Computed values

Q: What does r²SCAN give for In dissolved in niobium trialuminide [#139] (rich limits from the elemental reference phases or the onset of spontaneous vacancy formation, neglecting secondary compound phases) (remark: this method missed its lab check)?
A: The Q (V_Al mechanism, equilibrium, Nb-rich, from the most stable site) is 2.66 eV and the equilibrium Ea for Al-vacancy-assisted diffusion from the ground-state site, Al-rich is 3.30 eV.

Task: estimate the optB86b-vdW on r2SCAN geometries result for Rh dissolved in ruthenium aluminide [#221] (rich limits from the elemental reference phases or the onset of spontaneous vacancy formation, neglecting secondary compound phases) (remark: the same calculation in r2SCAN missed its lab check; this route is in doubt).
Answer: Q (V_Al mechanism, equilibrium, Ru-rich, from the most stable site) 7.24 eV and equilibrium Ea for Al-vacancy-assisted diffusion from the ground-state site, Al-rich 11.01 eV

Task: estimate the r²SCAN result for Be dissolved in platinum dialuminide [#225] (rich limits from the elemental reference phases or the onset of spontaneous vacancy formation, neglecting secondary compound phases) (remark: this method missed its lab check).
Answer: Q (V_Al mechanism, equilibrium, Pt-rich, from the most stable site) 1.95 eV and equilibrium Ea for Al-vacancy-assisted diffusion from the ground-state site, Al-rich 4.69 eV

Q: What does RPBE on r2SCAN geometries give for Sn dissolved in AlSc [#221] (rich limits from the elemental reference phases or the onset of spontaneous vacancy formation, neglecting secondary compound phases) (remark: the same calculation in r2SCAN missed its lab check; this route is in doubt)?
A: The Q (V_Al mechanism, equilibrium, Sc-rich, from the most stable site) is 2.58 eV and the equilibrium Ea for Al-vacancy-assisted diffusion from the ground-state site, Al-rich is 3.45 eV.

Q: What does RPBE on r2SCAN geometries give for dissolved Ir in NiAl [Pm-3m] (rich limits set by the pure elements or spontaneous vacancies, ignoring other compounds) (remark: the same calculation in r2SCAN missed its lab check; this route is in doubt)?
A: The Q (V_Al mechanism, equilibrium, Ni-rich, from the most stable site) is 2.94 eV and the equilibrium Ea for Al-vacancy-assisted diffusion from the ground-state site, Al-rich is 6.06 eV.

Task: estimate the optB86b-vdW on r2SCAN geometries result for Ca dissolved in purple plague [#225] (rich limits from the elemental reference phases or the onset of spontaneous vacancy formation, neglecting secondary compound phases) (remark: the same calculation in r2SCAN missed its lab check; may not be converged with the cell's size; this route is in doubt).
Answer: Q (V_Al mechanism, equilibrium, Au-rich, from the most stable site) 1.53 eV and equilibrium Ea for Al-vacancy-assisted diffusion from the ground-state site, Al-rich 2.19 eV